We ran PBEsol on the (001) surface of strontium tellurate (No. 60) (7.6 Å film) and found that its calculated minimum direct band gap is 2.107 eV.
When the (010) surface of Ga4AlAsSb4 (Cm) (8.5 Å film) is calculated with HISS, the calculated minimum direct band gap is 1.724 eV.
When the (11-20) surface of SeZr$_2$ (No. 194) (3.5 Å film) is calculated with HSE06 (remark: doubtful), the calculated minimum direct band gap is 0.409 eV.
We ran SG4 on the (110) surface of Bi$_2$O$_7$Si$_2$ (No. 12) (5.6 Å film) and found that its calculated minimum direct band gap is 2.747 eV.